First-principles data

Crystal	Space group	System	Method	Result	experimental value
Sc4Rh3Ir	I4/mmm	(101) surface	r2SCAN meta-GGA	surface energy 2.03 J m-2	-
Ba2NbVO6	I4/mmm	-	Boltzmann equation in the hybrid HSE06	off-diagonal fraction κ<sub>OD</sub>/κ<sub>L</sub> at room temperature from phonon Boltzmann transport at the HSE06 level 6.95 %; mean relative phonon linewidth at room temperature (BTE, HSE06) 2.30 %	-
B1 tantalum carbide	-	-	r2SCAN meta-GGA	heat of formation -0.68 eV per atom	formation enthalpy = -144 kJ/mol
BeZnSnGeP4	#82	-	HSE06 hybrid DFT	theoretical electronic band gap 1.85 eV	-